Q: What does r2SCAN+D4 give for Hg4ZrCl5 [Cmmm]?
A: The transparency bandwidth above the lowest plasmon energy is 0.44 eV, the width of the hyperbolic energy window is 2.60 eV, the C* (CIE L*C*h) is 9, the lightness in CIE L*a*b* colour space is 71, the red–green coordinate a* is -3 and the color coordinate b* is 9.

Q: What does r2SCAN+rVV10 give for Y3ScS2Cl4 [P3m1]?
A: The volume per atom is 23.1 Å³/atom.

Task: estimate the r2SCAN+rVV10 result for HgVAsO6 [P3] (no spin).
Answer: crystallographic density Dx 6.83 g/cc and cohesive energy 4.46 eV atom⁻¹

Task: estimate the DFT-r2SCAN result for BeGa2O4 [Fd-3m].
Answer: volume per atom 9.0 Å³/atom

Task: estimate the DFT-r2SCAN result for Na2BaPb [F-43m].
Answer: E_f -0.38 eV atom⁻¹

Task: estimate the DFT-r2SCAN result for Mg3Ir2H5 [Cm].
Answer: magnetization M 0.00 Bohr magnetons per atom

Task: estimate the DFT-r2SCAN result for SrCaAg2I6 [R-3].
Answer: E_f -1.22 eV atom⁻¹

Q: What does DFT-r2SCAN give for CsTlI4 [I-4]?
A: The volume per atom is 49.6 Å³/atom.